DFT results

Crystal  Space group  Case  Functional  Result  measured
α-boron  -  -  vdW-DF2  calculated VBM–CBM gap 1.7 eV  B (phase not stated): band gap 1.6 eV
trigonal AuAg2Sb  P3m1, #156  -  SCAN  D(E) averaged from about 0.2 eV below to about 0.2 eV above EF 0.322 states/eV per atom  -
wurtzite aluminum arsenide  -  -  DFT (LDA)  orientationally averaged effective hole mass (harmonic average) 0.279 m₀  -
rhombohedral ordered Ga0.5Al0.5P  R3m, #160  constrained to the GaAlAs2 lattice  PBE+D3(BJ)  orientationally averaged effective hole mass (harmonic average) 0.208 m₀  -